Simulation summary

r²SCAN predicts that TiPt8 on Ga2AsP(001) has an interface energy of 0.32 J/m².
r²SCAN predicts that Zr2Ga on β-Ga2O3(100) has an interface energy of -2.95 J/m².
r²SCAN predicts that a ZrSi contact on Si(001), with segregated Pt has an interface energy of 1.19 J/m².
r²SCAN gives an Er5Si3 contact on InAlAs2(110) an interface energy of -0.61 J/m².
r²SCAN gives a TiOs contact on 3C-SiC(110) an interface energy of 1.87 J/m².
r²SCAN predicts that a Ti3Sb contact on diamond(111) has an interface energy of 2.61 J/m².
r²SCAN gives a ScCu contact on 6H-SiC(000-1) an interface energy of 1.03 J/m².
r²SCAN gives an YSb contact on β-Ga2O3(001) an interface energy of -2.37 J/m².
r²SCAN predicts that C49-TiSi2 on Si(111), with segregated Ga has an interface energy of 1.30 J/m².
r²SCAN gives a V3Sn contact on Si(001) an interface energy of 0.98 J/m².
r²SCAN gives an Y3Si5 contact on AlAs(110) an interface energy of 0.22 J/m².
r²SCAN predicts that a WSi2 contact on SiGe(001) has an interface energy of 1.67 J/m².